Calculated properties

Crystal & Symmetry & Theory & Mean fractional phonon linewidth ⟨Γ/ω⟩ at T = 300 K from vdW-corrected r²SCAN [%] \\
\hline
Ag2 Cd1 S3 Se1 Sn1 & Cm, No. 8 & Boltzmann equation in r²SCAN+rVV10 & 8.7 \\
Ga2 S4 Zn1 & P-3m1, No. 164 & Boltzmann equation in r²SCAN+rVV10 & 9.9 \\
As2 O6 S1 & P2$_{1}$2$_{1}$2, No. 18 & Boltzmann equation in r²SCAN+D4 & 15.5 \\